We ran RPBE on InErTe2 in No. 166 (compare: elements) (remark: 4f levels left out) and found that its volume in RPBE is 35.64 Å³ per atom and its formation energy in RPBE is -0.969 eV per atom.

When HCN in No. 44 is calculated with r²SCAN+rVV10, the volume is 12.5 Å³/atom.

We ran DFT-PBEsol on VSiB in Cmcm and found that its resistivity at 300 K of a square wire 8 nm wide is 22.5 μΩ cm.

We ran PBEsol, Reuss's bound at 300 K on TlTb in No. 123 and found that its Reuss bulk modulus at 300 K by PBEsol is 58.3 GPa.

We ran DFT-r2SCAN on Cs2MgH4 in Pnma and found that its electronic permittivity by r2SCAN is 2.90.

When rock-salt InN in Fm-3m is calculated with DFT-r2SCAN, the formation energy is 0.07 eV/atom. Experiment gives InN (wurtzite, P63mc) a formation enthalpy of -4.6 kcal/mol (298 K).

When GaLiRb2F6 in No. 225 is calculated with r²SCAN, of the electrons alone, at long wavelengths, the refractive index is 1.478 and the birefringence is 0.000.

When MgPdPtO4 in Imma (temperature: 300) is calculated with Boltzmann equation in PET-MAD, on a structure that the potential relaxed and DFT didn't, the share of the lattice thermal conductivity that is tunnelling between modes at 300 K by the Boltzmann equation in a learned potential is 1 %, the share of the heat-carrying phonons' scattering that is by four-phonon collisions at 300 K by the Boltzmann equation in a learned potential is 5 % and the free path beyond which half of the heat is carried at 300 K by the Boltzmann equation in a learned potential is 70.9 nm.

When InTlS2 in No. 194 is calculated with r²SCAN with spin-orbit coupling, the spin splitting at the valence edge in r2SCAN is 0.000 meV, the Rashba coefficient of the valence edge in r2SCAN is 0.00 eV Å, the spin splitting at the conduction edge in r2SCAN is 0.000 meV, the Rashba coefficient of the conduction edge in r2SCAN is 0.00 eV Å and the valley splitting of the valence edge in r2SCAN is 0.000 meV.

We ran vdW-DF-cx on InCl in No. 63 and found that its density is 4.46 g/cm³. In the lab, it shows a density of 4.18 g/cm³ (red form).

We ran DFT-PBE on NaCl-type MoH and found that its formation energy is 0.04 eV/atom.

When CrB-type YSi is calculated with DFT-PBEsol, the resistivity at 300 K of a square wire 8 nm wide is 16.6 μΩ cm.

We ran DFT-r2SCAN on Ti2ScN2 in No. 71 and found that its plasma energy in r2SCAN is 3.98 eV, its resistivity at 300 K of a square wire 8 nm wide in r2SCAN is 35.7 μΩ cm, its phonon-limited resistivity at 77 K by Ziman's formula in r2SCAN is 1.37 μΩ cm, its rise of the phonon-limited resistivity with temperature at 300 K in r2SCAN is 0.473 % per K, its Drude lifetime of the electrons at 300 K in r2SCAN is 11.6 fs and its ratio of the highest to the lowest resistivity by direction is 1.35.

We ran DFT-r2SCAN on ZrCu2Tl2S4 in No. 12 and found that its formation energy is -0.90 eV/atom.

We ran r²SCAN+rVV10 on Nb2BiLaO8 in No. 5 and found that its calculated band gap is 3.81 eV.

When Li3KBr4 in No. 121 is calculated with G₀W₀@r²SCAN, the least direct gap by G0W0 from r2SCAN is 7.38 eV and the excess of the least direct gap over the band gap by G0W0 from r2SCAN is 0.00 eV.